First-principles data

According to PET-OMat-S (machine-learned potential), a neutral indium monovacancy (14-fold site) in SrAg<sub>4</sub>In<sub>8</sub> in C2/m, No. 12 (26-atom supercell, elemental reference states) has a formation energy of 0.40 eV.

According to PET-OMat-S (machine-learned potential), a neutral Sb-on-Ti antisite in Zr3Ti3NiSb2 in P31m (27-atom cell, from the pure elements) has a formation energy of 0.33 eV.

At the GGA-PBEsol level, a neutral indium monovacancy in BaInP in P4/nmm, No. 129 (24-atom supercell, elemental reference states) shows a formation energy of 1.59 eV.

According to vdW-DF3-opt1, a neutral Y-on-Sc antisite (site 1 of 4) in YSc4AlN6 in Pm (24-atom cell, from the pure elements) (remark: doubtful: it includes the strain energy of another functional's geometry) has a formation energy of 1.16 eV.

At the HSE level, a neutral nickel-on-silicon antisite (next to 3 Ni, 1 Ru and 6 Si) in RuPtNi<sub>2</sub>Si<sub>8</sub> in P-1, No. 2 (36-atom supercell, elemental reference states) (remark: doubtful: it includes the strain energy of another functional's geometry) shows a formation energy of -0.02 eV.

At the GGA-PBEsol level, a neutral Si-on-Cu antisite in ZrCuSi2 in P4/nmm (32-atom cell, from the pure elements) shows a formation energy of -0.14 eV.

According to HSE, a neutral aluminum-on-gallium antisite in ordered Ga<sub>0.5</sub>Al<sub>1.5</sub>NAs in Pm, No. 6 (32-atom supercell, elemental reference states) (remark: doubtful: it includes the strain energy of another functional's geometry) has a formation energy of -1.04 eV.

At the HSE level, a neutral carbon interstitial defect in Hf<sub>3</sub>TaN<sub>4</sub> in Pmm2, No. 25 (32-atom supercell, elemental reference states) (remark: doubtful: it includes the strain energy of another functional's geometry) shows a formation energy of 4.02 eV.

According to BEEF-vdW, a neutral native cobalt interstitial in Zr<sub>6</sub>CoAs<sub>2</sub> in P31m, No. 157 (27-atom supercell, elemental reference states) (remark: doubtful: it includes the strain energy of another functional's geometry) has a formation energy of 1.46 eV.

According to SevenNet-l3i5 (machine-learned potential), a neutral magnesium-on-silicon antisite (next to 3 Cu and 6 Mg) in MgCuSi in P31m, No. 157 (27-atom supercell, elemental reference states) has a formation energy of 0.95 eV.

At the TM level, a neutral titanium-on-indium antisite in Ti<sub>3</sub>In in Pm-3n, No. 223 (in the indium-rich limit, using a cell of 32 atoms) (remark: doubtful: it includes the strain energy of another functional's geometry) shows a formation energy of 1.32 eV.

According to r²SCAN, a neutral rubidium-on-cesium antisite in CsRbHgTe in F-43m, No. 216 (32-atom supercell, elemental reference states) has a formation energy of 0.03 eV.

According to GGA-PBEsol, a neutral ruthenium-on-iridium antisite in Ru<sub>3</sub>Ir<sub>2</sub>Cu<sub>2</sub>Al<sub>3</sub> in P-1, No. 2 (30-atom supercell, elemental reference states) has a formation energy of 0.60 eV.

At the GAM level, a neutral native arsenic interstitial in ordered GaP<sub>0.125</sub>As<sub>0.5</sub>Sb<sub>0.375</sub> in R3m, No. 160 (48-atom supercell, elemental reference states) (remark: doubtful: it includes the strain energy of another functional's geometry) shows a formation energy of 3.59 eV.

At the r2SCAN+rVV10 level, a neutral tin monovacancy (site 1 of 2) in TiSn<sub>2</sub>Pt<sub>2</sub>Se<sub>10</sub> in P3m1, No. 156 (45-atom supercell, elemental reference states) shows a formation energy of 3.01 eV.

According to r²SCAN, a neutral native bismuth interstitial in Hf<sub>5</sub>Bi<sub>4</sub> in I4/m, No. 87 (in the bismuth-rich limit, using a cell of 27 atoms) has a formation energy of 2.46 eV.

According to BLYP, a neutral tellurium monovacancy (site 1 of 2) in Sc<sub>6</sub>PTe<sub>3</sub>Se<sub>2</sub> in C2/m, No. 12 (36-atom supercell, elemental reference states) (remark: doubtful: it includes the strain energy of another functional's geometry) has a formation energy of 3.14 eV.

According to GGA-PBEsol, a neutral native fluorine interstitial in Rb<sub>2</sub>OsF<sub>2</sub>Cl<sub>4</sub> in C2/m, No. 12 (36-atom supercell, elemental reference states) has a formation energy of -1.00 eV.

At the HSE level, a neutral tellurium monovacancy (site 3 of 5) in Mg<sub>3</sub>Cd<sub>3</sub>STe<sub>5</sub> in P3m1, No. 156 (48-atom supercell, elemental reference states) (remark: doubtful: it includes the strain energy of another functional's geometry) shows a formation energy of 3.64 eV.

At the PET-OMat-S (machine-learned potential) level, a neutral iron monovacancy in FeGe<sub>2</sub> in P4<sub>2</sub>/mnm, No. 136 (in the germanium-rich limit, using a cell of 24 atoms) shows a formation energy of 1.77 eV.

At the r2SCAN+D4 level, a neutral O vacancy (next to 3 In and 1 Zn) in Zn2In3AlO8 in R-3m (28-atom cell, from the pure elements) shows a formation energy of 4.48 eV.

According to HSE, a neutral copper monovacancy in Nb<sub>2</sub>CuSn in P4/mmm, No. 123 (32-atom supercell, elemental reference states) (remark: doubtful: it includes the strain energy of another functional's geometry) has a formation energy of 1.99 eV.

At the DFT-LDA level, a neutral nickel-on-phosphorus antisite in Ni<sub>2</sub>PO<sub>5</sub> in Fddd, No. 70 (32-atom supercell, elemental reference states) (remark: doubtful: it includes the strain energy of another functional's geometry) shows a formation energy of 5.61 eV.

According to r2SCAN+D3(BJ), a neutral arsenic monovacancy (site 2 of 3) in Ga<sub>7</sub>As<sub>3</sub>Sb<sub>4</sub> in Cm, No. 8 (42-atom supercell, elemental reference states) (remark: doubtful: it includes the strain energy of another functional's geometry) has a formation energy of 3.11 eV.

At the HSE level, a neutral silicon monovacancy (site 8 of 15) in ordered Sn<sub>0.0625</sub>Si<sub>0.9375</sub> in P3m1, No. 156 (in the tin-rich limit, using a cell of 64 atoms) (remark: doubtful: it includes the strain energy of another functional's geometry) shows a formation energy of 3.70 eV.

According to PET-MAD-S 1.6 (machine-learned potential), a neutral Ba vacancy in BaPt2Ga2 in P4/nmm (30-atom cell, from the pure elements) has a formation energy of 3.63 eV.

At the GGA-PBEsol level, a neutral O interstitial in NaBaNb2O6 in Cmmm (30-atom cell, from the pure elements) shows a formation energy of -1.01 eV.

According to HSE, a neutral H interstitial in LaCoC in P42/mmc (24-atom cell, from the pure elements) (remark: doubtful: it includes the strain energy of another functional's geometry) has a formation energy of -0.58 eV.

At the r²SCAN level, a neutral B interstitial in MgCu9In2 in C2/m (36-atom cell, from the pure elements) shows a formation energy of 1.43 eV.

According to r2SCAN-L, a neutral molybdenum monovacancy (next to 8 V) in V<sub>4</sub>Mo<sub>3</sub> in R-3m, No. 166 (in the vanadium-rich limit, using a cell of 28 atoms) (remark: doubtful: it includes the strain energy of another functional's geometry) has a formation energy of 3.02 eV.

According to GGA-PBEsol, a neutral Ag vacancy in Ag3VS3Se in R3m (32-atom cell, from the pure elements) has a formation energy of 0.66 eV.

At the DFT-LDA level, a neutral hafnium monovacancy in HfSe<sub>5</sub> in Cmcm, No. 63 (in the hafnium-rich limit, using a cell of 36 atoms) (remark: doubtful: it includes the strain energy of another functional's geometry) shows a formation energy of 6.64 eV.